Formula  Space group  Case  Method  Remark  Result
monoclinic HfO2(010) between Mo(110) electrodes  -  O atom (bonded to 2 Hf at 2.09 to 2.72 Å and 3 Mo at 2.12 to 2.16 Å; 1.4 Å outside the electrode's outer plane) in a stack  r2SCAN  one small model of the interface  Bader charge on O in the ground state -1.30 e
β-Si₃N₄  P6₃/m, No. 176  Ti-on-Si substitution, defect charge q = 0, orientation-averaged  HSE06 (partly with r2SCAN force constants) + T-matrix and Boltzmann transport  the same calculation in r2SCAN missed its lab check; this method makes the pure crystal's conductivity far too high  lattice thermal conductivity κ_L (300 K, 1e17 defects/cm³) 204 W/m-K; phonon heat conductivity for 1 × 10¹⁸ defects per cubic centimetre at room temperature 201 W/m-K; 300 K lattice thermal conductivity at a defect density of 1E19 cm-3 179 W/m-K; lattice heat conductivity for 1 × 10²⁰ defects per cubic centimetre at room temperature 108 W/m-K; κ_L at room temperature with 1 × 10²¹ defects/cm³ 44.2 W/m-K
outward diffusion of B at the Mo(110) surface  -  1.8 B atoms/nm², from its most stable site 2.15 to 4.3 Å deep to that up to 2.15 Å deep  RPBE on rescaled rev-vdW-DF2 geometries  not checked against measurements  zero-point-exclusive overall barrier height 0.99 eV
gas-phase reaction e + BH(AsH₃) → AsH₃⁺ + BH + 2e  -  -  CCSD(T)//ωB97X-D3(BJ)  not checked against measurements; a ground state's spin is unsure; a species has a lower, rearranged form; the neutral has a lower form  thermochemical threshold at 0 K 9.87 eV
bare Si(100), with buckled dimers (p(2×2))  -  surface Si atom (bonded to 3 Si, and to Pt of the adsorbate; 0.3 Å below the adsorbate-free surface's top heavy atom) beside reacted Pt(MeCp)Me3 (split into C8H13Pt (on Si) and CH3 (on Si)), coverage 0.85 per nm²  r2SCAN ΔSCF on r2SCAN+rVV10 geometries  its lab check passed, but had no case like this; other products may be lower  Si 2p3/2 XPS binding energy referred to the vacuum level of the surface before adsorption and calibrated to a single measured peak 104.80 eV; ΔE_B(Si 2p3/2) relative to the substrate line 0.56 eV; initial-state Si 2p3/2 chemical shift referenced to the substrate signal 0.64 eV; final-state contribution to the Si 2p3/2 core-level shift relative to the substrate peak -0.08 eV
amorphous WO3 with 4.1 OH per nm² (a model of tungsten's native oxide)  -  reaction [C2H3O2]* + Ru(tmm)(CO)3 → [C2H3O2]Ru(tmm)(CO)2* + CO (Ru(tmm)(CO)3 = tricarbonyl(trimethylenemethane)ruthenium) at a full inhibitor layer of acetic acid (bound by AcOH + OH* → C2H3O2* + H2O; 3.4 per nm²), less one molecule per cell,, 1.46 nm² cell, gas at 10 Pa  transition-state theory on rev-vdW-DF2//r2SCAN+rVV10  not checked against measurements; an unconfirmed saddle; one patch of a glass that a learned potential made; with estimated vibrations  log10(k/s⁻¹) from the adsorbed state at 250 °C -6.0
α-Al₂O₃  R3̄c, No. 167  O-vacancy-assisted migration of O-site C, path: the lowest for long-range travel, charge -2  r2SCAN  a rival form or path lies close; not checked against measurements  pressure derivative of the migration barrier, dE_m/dP 3.6 Å3; dE_m/dε for in-plane biaxial strain, (001) plane (ε > 0 in tension) -78 meV/%; min. dE_m/dε over orientations (uniaxial stress ∥ [100], tensile ε > 0) -66 meV/%; upper limit over orientations of the slope of hopping barrier versus tensile strain, uniaxial loading along [100] 10 meV/%
gas-phase dissociation GaMe(OH2) → Ga(OH2) + CH3  -  -  PBE0-D3(BJ)//ωB97X-D3(BJ)  not checked against measurements  bond dissociation energy at 0 K 2.59 eV